TaNbNi2Si2 (space group Pmn21), at 8 GPa by DFT-HSE06 => cell volume per atom 13 Å³ per atom